First-principles data

We ran DFT (PBEsol) on a neutral Co_Ni center in CoNiSi2Ta2 (space group R3m) (vs. pure elements, 24 atoms/cell) and found that its defect formation energy is -0.94 eV.
When Ag substituting for Cu in CuCo2S4 (space group I41/amd) (1 in 4) is calculated with r2SCAN meta-GGA, the DOS within ~0.4 eV of EF is 0.435 states/eV per atom.
We ran r2SCAN meta-GGA on the (111) surface plane of CdPt3 (space group Pm-3m) (d_slab = 9.2 Å) and found that its work function φ is 5.01 eV.
We ran SevenNet-l3i5 (machine-learned potential) on a neutral W_i center in Mo2Se5Te3W2 (space group Cm) (vs. pure elements, 24 atoms/cell) (remark: doubtful: it includes the strain energy of another functional's geometry) and found that its defect formation energy is 3.23 eV.
We ran LDA (VWN) on Ru2Al3 (space group I4/mmm) and found that its DOS within ~0.2 eV of EF is 0.270 states/eV per atom.
We ran DFT (PBE) on the (110) surface plane of dreyerite (BiO4V) (d_slab = 7.8 Å) and found that its surface energy γ is 0.46 J m⁻².
When the (110) surface plane of NbScSi4 (space group F222) (d_slab = 4.2 Å) is calculated with DFT (PBEsol), the average nearest-neighbor distance ⟨dNN⟩ is 2.511 Å, the film thickness (nucleus to nucleus) is 2.576 Å and the shortest interatomic contact is 2.427 Å.
We ran PBEsol+U on Br3Cu4I (space group P-43m) and found that its harmonic mean of the directional hole effective masses is 0.497 m0.